According to hybrid DFT (HSE06), FePtCo₂Mn₈ [Pm] (remark: doubtful: the cell isn't fully relaxed) has a volume per atom of 15.2 A^3/atom. At the DFT-PBEsol level, MoRh₂ [Pnma] shows a volume per atom of 14.0 A^3/atom. At the MACE-MPA-0 (machine-learned potential) level, CoNiZnGe [F-43m] shows a volume per atom of 12.1 A^3/atom. At the MACE-MPA-0 (machine-learned potential) level, Zn4SSe2Te [Amm2] shows a volume per atom of 24.2 A^3/atom.